| compound | case | theory | length of the new Ti-F bond in the product [Å] | length of the new O-H bond in the product [Å] |
|---|---|---|---|---|
| fluorinated anatase TiO2(101), with 5.2 terminal F and 5.2 bridging F per nm² | etch step *TiF2 + *O + HF(g) + HF(g) → *TiF2-F + *O-H + HF(g) (HF splitting its H-F bond over TiF2 and O, with a second HF as the proton's relay), 1.16 nm² cell | r²SCAN+rVV10 | 1.77 | 0.98 |